{"formula": "H-covered 4H-SiC(11-20)", "case": "reaction NH2(g) + H* → NH3(g) (abstraction by a radical) at a surface Si atom, 1.07 nm² cell", "xc": "HSE06-D3(BJ)//r²SCAN+rVV10", "remark": "r2SCAN+rVV10 missed its lab check on barriers; no saddle was found", "maximum uphill energy along the full pathway through desorption, from any state to any later one [eV]": 0.23}
{"formula": "amorphous In-Ga-Zn oxide (In:Ga:Zn = 4:2:3)", "case": "O atom (bonded to 3 In and 1 Ga at 1.84 to 2.39 Å), defect-free, quenched sample 1", "xc": "HSE06 on r²SCAN geometries", "remark": "such values missed their lab check; a learned potential made the glass", "NQCC C_Q for ¹⁷O [MHz]": -2.79}
{"formula": "otherwise H-saturated Si(001)(2×1)", "case": "reaction NH3(g) → NH2* + H* (dissociative adsorption; NH2 goes to the Si atom and H to the Ge atom) at the two atoms of one dimer (bare Si and bare Ge), 2.36 nm² cell", "xc": "r²SCAN+rVV10", "remark": "this method missed its lab check on barriers", "energy barrier measured from the adsorbed state [eV]": 0.97, "apparent barrier referenced to separated reactants [eV]": -0.50, "reverse activation energy [eV]": 1.59}
{"formula": "Mo₃Al", "sg": "Pm3̄n", "case": "vacancy on the aluminum sublattice (V_Al)", "xc": "RPBE + defect scattering theory", "remark": "not checked against measurements", "Δρ0/c in the dilute limit [μΩ cm per at.%]": 6.52}
{"formula": "H-loss channel forming MoHCl₂⁻ in DEA to gaseous MoH₂Cl₂", "xc": "r²SCAN-D4//ωB97X-D3(BJ)", "remark": "not checked against measurements", "0 K thermochemical threshold energy [eV]": 0.23}
{"formula": "Si on S's site in free-standing monolayer 2H-MoS2", "xc": "r²SCAN+rVV10 with spin–orbit coupling", "remark": "such values missed their lab check", "(0/-) thermodynamic transition level above the valence band edge [eV]": 0.78, "(0/-) thermodynamic transition level below the conduction band edge [eV]": 0.95, "(0/-1) transition level referenced to vacuum [eV]": -5.35, "(-/2-) thermodynamic transition level above the valence band edge [eV]": 2.38, "(-/2-) thermodynamic transition level below the conduction band edge [eV]": -0.65, "(-1/-2) transition level referenced to vacuum [eV]": -3.75}
{"formula": "the reaction Ti(NH3)(Cp)* → Ti(NH3)* + (Cp)* on N/Ti-terminated TiN(100)", "xc": "r²SCAN+rVV10//rev-vdW-DF2", "remark": "the same calculation in rev-vdW-DF2 missed its lab check", "ETS − EIS, with the adsorbed reactant as initial state [eV]": 1.90}
{"formula": "wurtzite GaN", "sg": "P63mc", "case": "interstitial N, in its lowest form at each charge", "xc": "HSE06", "remark": "not checked against measurements", "shift of the defect formation energy on -1.5% hydrostatic volume change, q = +1, Fermi level pinned at the valence band maximum [meV]": 244, "shift of the defect formation energy on +1.5% hydrostatic volume change, q = +1, Fermi level pinned at the valence band maximum [meV]": -236, "change in defect formation energy at -2% biaxial strain in the (001) plane for charge state +1, with the Fermi level at the VBM [meV]": 576, "change in defect formation energy at +2% biaxial strain in the (001) plane for charge state +1, with the Fermi level at the VBM [meV]": -421, "ΔE_form (-1% strain, uniaxial stress ∥ [100], q = +1, EF at VBM, most stable orientation) [meV]": 87, "ΔE_form (+1% strain, uniaxial stress ∥ [100], q = +1, EF at VBM, most stable orientation) [meV]": -84}
{"formula": "isolated V⁰–Ru⁰ atom pair", "case": "lowest electronic state found, head-on collision, by centre-of-mass energy", "xc": "scalar-relativistic MP2", "remark": "not checked against measurements; far from CCSD(T), as second order isn't enough", "r_min(E = 10 eV) [Å]": 1.297, "r_min(E = 30 eV) [Å]": 1.179}
{"formula": "bare W(110)", "case": "bis(cyclopentadienyl)dihydridomolybdenum adsorbed on a full inhibitor layer of acetic acid (bound by AcOH → C2H3O2* + ½ H2; 7.4 per nm²), less one molecule per cell,, 1.48 nm² cell", "xc": "r²SCAN+rVV10", "remark": "not checked against measurements", "molecular adsorption energy (negative if bound) [eV]": -0.44}
{"formula": "Al₂O₃", "sg": "R3̄c", "case": "corundum-type structure, in biaxial tension in (11-20), equal strains in the plane, free along its normal", "xc": "HSE06 on r²SCAN geometries", "remark": "past the first instability in r2SCAN; on a coarse k-mesh that may miss the band edges", "Eg at σ_max(r2SCAN) [eV]": 5.16}
{"formula": "gas-phase dissociative electron attachment e⁻ + GeH2(iBu) → GeH(iBu) + H⁻", "xc": "CCSD(T)//ωB97X-D3(BJ)", "remark": "not checked against measurements", "0 K thermochemical threshold energy [eV]": 1.67}
{"formula": "transition state of the gas-phase ligand exchange WCl6 + SiH3N(CH3)2 → W(N(CH3)2)Cl5 + SiH3Cl", "case": "singlet path", "xc": "ωB97X-D3(BJ)", "distance between the Si and Cl atoms of the bond being made [Å]": 2.14, "Mayer bond index for the forming Si-Cl bond": 0.86}
{"formula": "α-quartz SiO₂", "case": "hydrogen-aluminum pair (Hᵢ–Al_Si), charge +1, spin 1/2, about C1 symmetry, nucleus: Al with 4 O at 1.66 to 1.83 Å, part of the defect, 1.76 Å from the atom with the most spin", "xc": "HSE06", "remark": "HSE06, which gave the structure, may spread the hole too far; the isotropic part lacks core polarization", "smallest-magnitude principal component of A(²⁷Al) [MHz]": -31.9, "²⁷Al principal hyperfine constant Aii (middle in magnitude) [MHz]": -34.5, "largest-magnitude principal component of A(²⁷Al) [MHz]": -35.4}
{"formula": "polar orthorhombic ZrO₂", "case": "potassium at the zirconium position (K_Zr), in the growth that favours it most, with chemical potentials relative to the elements of -2.23 eV for K and -8.99 eV for Zr", "xc": "r²SCAN with HSE06 band edges + a polaron self-interaction correction", "remark": "not checked against measurements", "defect formation energy ΔHD,q (q = -2, EF = EV) [eV]": 8.24}
{"formula": "bare molybdenum(110)", "case": "(tert-butylimido)tris(dimethylamido)tantalum adsorbed, 1.12 nm² cell", "xc": "r²SCAN+rVV10", "molecular adsorption energy (negative if bound) [eV]": -4.12}
{"formula": "Dy-doped rocksalt AlN with 8.33% of the cation sites substituted", "case": "stress-free, one quasi-random Al44Dy4N48 cell", "xc": "r²SCAN", "remark": "the same calculation in r2SCAN+rVV10 missed its lab check", "relative energy with respect to the wurtzite phase [meV per formula unit]": 396.1}
{"formula": "self-trapped holes (a peroxide at charge +2) in amorphous In-Zn oxide (In:Zn = 5:1)", "case": "on atoms within a few Å of an O site at the top of the valence band, originally bonded to Zn at 1.97 Å, Zn at 1.98 Å, In at 2.18 Å, Zn at 2.19 Å, In at 2.61 Å", "xc": "r²SCAN", "remark": "a learned potential made the glass; not checked against measurements, and a related check on crystals missed; a single hole may be bound too weakly; one site in one model; the holes would rather be in the valence band", "(2+/+) thermodynamic transition level below the conduction band edge [eV]": 0.91, "(+/0) thermodynamic transition level below the conduction band edge [eV]": 0.78, "(2+/+) thermodynamic transition level above the valence band edge [eV]": -0.17, "(+/0) thermodynamic transition level above the valence band edge [eV]": -0.04}
{"formula": "NF₃/monoclinic HfO₂(1̄11) adsorption system, bare surface", "case": "coverage 0.76 per nm², reacted: split into NO (with O from the surface, unbound) and 3 × F (on Hf), 3 F-N bonds opened", "xc": "ωB97M-V//r²SCAN+rVV10", "remark": "not checked against measurements; other products may be lower", "reactive adsorption energy relative to the gas-phase molecule (negative = exothermic) [eV]": -6.13}
{"formula": "near-interface H interstitial in Si₄O₅N₂/Si(001)", "case": "1.3 Å into the Si from interface 1, bonded to 1 Si at charge +1, bonded to 1 Si at charge -1", "xc": "r²SCAN", "remark": "one site in one model; one charge is only metastable; includes a wider rearrangement of the stack; a lower state of another sort isn't counted; its depth differs with its charge; the same calculation in HSE06 missed its lab check", "E(+1/0) − EV, with EV of Si [eV]": 0.93}
{"formula": "bixbyite In2O3", "sg": "Ia-3", "case": "Zr on In's site, on the 24d site with 6 O neighbours at a mean 2.19 Å, with the pure elements as reservoirs", "xc": "HSE06", "remark": "a hybrid suits this metal reservoir poorly; not checked against measurements", "formation energy (EF = Eg/2) [eV]": -6.76, "q minimizing the formation energy E_f(q) at EF = Eg/2 above the VBM [e]": 1, "defect formation energy ΔHD,q (q = +1, EF = EV) [eV]": -8.07}
{"formula": "HfO₂:Zr in the polar orthorhombic phase at 75% cation substitution, the dopants filling adjacent (100) cation planes in turn", "case": "stress-free, Zr24Hf8O64 cell", "xc": "r²SCAN+rVV10", "cell volume per cation [Å³]": 33.69, "mean anion polar displacement (fluorite reference) [Å]": 0.288}
{"formula": "Li₂IrIn", "sg": "F4̄3m", "case": "r2SCAN structure", "xc": "r²SCAN + Boltzmann transport with a constant relaxation time", "remark": "this method missed its lab check on Hall coefficients for a constant mean free path; the mean Hall coefficient's sign depends on the scattering that is assumed", "ordinary low-field Hall coefficient RH at 295 K (negative for electrons) [×10⁻¹⁰ m³/C]": 0.510}
{"formula": "loss of one F atom from adsorbed CF₂C(O)O to the Ir(111) surface, leaving CFC(O)O* and F*", "xc": "harmonic transition-state theory on rev-vdW-DF2", "remark": "this method missed its lab check on barriers", "log10 kf(200 °C) in s⁻¹": 8.4, "log10 kf(300 °C) in s⁻¹": 9.3, "log10 kf(400 °C) in s⁻¹": 9.9, "300 °C reverse rate constant per site at unit coverages, log10(k/s⁻¹)": 7.9}